Calculated properties

1. In-Ga-Zn oxide (amorphous, 2:1:2 metal atomic ratio), In atom (bonded to 6 O; 3.49 Å from the defect) at an O vacancy (charge +2; the missing O was bonded to 1 Ga and 3 Zn; nearest metals Ga at 2.1 Å, Zn at 2.2 Å, Zn at 2.3 Å, Zn at 2.7 Å and Zn at 3.2 Å): DFT-r2SCAN (remark: such values missed their lab check, which had only other elements; a learned potential made the glass; includes a lasting rearrangement of the glass) quadrupole coupling C_Q of ¹¹⁵In 152 MHz, field-gradient asymmetry η 0.57
2. indium zinc oxide (amorphous, 1 In per 1 Zn), In atom (bonded to 5 O; 3.50 Å from the defect) at interstitial H (charge -1; as H on metal; nearest metals In at 1.8 Å, Zn at 1.9 Å, In at 2.5 Å, In at 2.8 Å and Zn at 2.8 Å): DFT-r2SCAN (remark: such values missed their lab check, which had only other elements; a learned potential made the glass; usually not the lowest form at this charge) quadrupole coupling C_Q of ¹¹⁵In -272 MHz, field-gradient asymmetry η 0.88
3. amorphous In-Ga oxide (In:Ga = 2:1), In atom (with a share of the trapped electrons; neighbours O at 2.10, 2.15, 2.25 and 2.27 Å; nearest metal Ga at 2.60 Å; 4.53 Å from the defect) at interstitial H (charge -1; as a hydroxyl; nearest metals Ga at 2.4 Å, In at 2.7 Å, In at 2.8 Å, In at 2.8 Å and In at 3.2 Å): HSE06 on r²SCAN geometries (remark: such values missed their lab check, which had only other elements; a learned potential made the glass; it may ionize in a larger cell; metals trap two of the electrons, and in HSE06 such forms are almost never as stable as charge +1) quadrupole coupling C_Q of ¹¹⁵In -342 MHz, field-gradient asymmetry η 0.83
4. amorphous In-Ga-Zn oxide (In:Ga:Zn = 1:3:2), In atom (bonded to 5 O; 2.76 Å from the defect) at interstitial H (charge -1; as a hydroxyl; nearest metals Ga at 2.4 Å, In at 2.7 Å, In at 2.8 Å, Ga at 3.1 Å and Zn at 3.4 Å): LAK on r²SCAN geometries (remark: such values missed their lab check, which had only other elements; a learned potential made the glass; metals trap two of the electrons, and in HSE06 such forms are almost never as stable as charge +1; the sign means little, as η is near 1) quadrupole coupling C_Q of ¹¹⁵In 136 MHz
5. amorphous In-Ga oxide (In:Ga = 1:1), In atom (bonded to 6 O; to 5 O without the defect; 2.72 Å from the defect) at interstitial H (charge +1; as a hydroxyl; nearest metals In at 2.7 Å, In at 2.7 Å, In at 2.7 Å, Ga at 3.0 Å and In at 3.3 Å): HSE06 on r²SCAN geometries (remark: such values missed their lab check, which had only other elements; a learned potential made the glass; the sign means little, as η is near 1) quadrupole coupling C_Q of ¹¹⁵In 181 MHz
6. a-InGaZnO4 obtained at a quenching rate of 3 K ps⁻¹, In atom (bonded to 6 O at 2.09 to 2.34 Å), defect-free, melt-quenched sample 5: HSE06 on r²SCAN geometries (remark: such values missed their lab check, which had only other elements; a learned potential made the glass; the sign means little, as η is near 1) quadrupole coupling C_Q of ¹¹⁵In -114 MHz
7. amorphous In2O3 (a-In2O3), In atom (bonded to 5 O and 1 H; to 6 O without the defect; 1.86 Å from the defect) at interstitial H (charge -1; as H on metal; nearest metals In at 1.8 Å, In at 1.9 Å, In at 3.2 Å, In at 3.3 Å and In at 3.4 Å): HSE06 on r²SCAN geometries (remark: such values missed their lab check, which had only other elements; a learned potential made the glass; usually not the lowest form at this charge; includes a lasting rearrangement of the glass) quadrupole coupling C_Q of ¹¹⁵In 234 MHz
8. indium zinc oxide (amorphous, 2 In per 1 Zn), In atom (bonded to 6 O at 2.07 to 2.34 Å), defect-free, melt-quenched sample 1: DFT-r2SCAN (remark: such values missed their lab check, which had only other elements; a learned potential made the glass; the sign means little, as η is near 1) quadrupole coupling C_Q of ¹¹⁵In -240 MHz, field-gradient asymmetry η 0.90
9. In-Ga-Zn oxide (amorphous, 4:2:3 metal atomic ratio), In atom (bonded to 5 O at 2.06 to 2.28 Å), defect-free, melt-quenched sample 3: HSE06 on r²SCAN geometries (remark: such values missed their lab check, which had only other elements; a learned potential made the glass) quadrupole coupling C_Q of ¹¹⁵In 336 MHz
10. indium gallium oxide (amorphous, 3 In per 1 Ga), In atom (bonded to 5 O; to 6 O without the defect; 2.97 Å from the defect) at an O vacancy (charge +2; the missing O was bonded to 4 In; nearest metals In at 2.0 Å, In at 2.2 Å, In at 2.3 Å, In at 3.0 Å and Ga at 3.2 Å): HSE06 on r²SCAN geometries (remark: such values missed their lab check, which had only other elements; a learned potential made the glass) quadrupole coupling C_Q of ¹¹⁵In 342 MHz
11. In-Ga-Zn oxide (amorphous, 10:1:1 metal atomic ratio), In atom (bonded to 6 O; 2.97 Å from the defect) at interstitial H (charge -1; as H on metal; nearest metals In at 1.9 Å, In at 1.9 Å, In at 2.4 Å, Zn at 2.7 Å and In at 3.0 Å): DFT-r2SCAN (remark: such values missed their lab check, which had only other elements; a learned potential made the glass; usually not the lowest form at this charge) quadrupole coupling C_Q of ¹¹⁵In 154 MHz, field-gradient asymmetry η 0.35
12. indium zinc oxide (amorphous, 5 In per 1 Zn), In atom (bonded to 5 O; 3.91 Å from the defect) at interstitial H (charge -1; as H on metal; nearest metals In at 1.9 Å, In at 2.0 Å, In at 2.2 Å, In at 3.2 Å and Zn at 3.3 Å): LAK on r²SCAN geometries (remark: such values missed their lab check, which had only other elements; a learned potential made the glass; usually not the lowest form at this charge) quadrupole coupling C_Q of ¹¹⁵In 265 MHz